First-principles data

- AlN, Bi replacing Al, with the pure elements as reservoirs: HSE06 hybrid DFT (remark: not checked against measurements) defect formation energy with E$_F$ halfway between the VBM and CBM 7.77 eV, thermodynamically stable charge state at E$_F$ = E$_{VBM}$ + E$_g$/2 0.00 e, formation energy at the VBM for charge state +2 3.20 eV, formation energy at the VBM for charge state +1 5.15 eV, formation energy at the VBM for charge state 0 7.77 eV, formation energy at the VBM for charge state -1 12.57 eV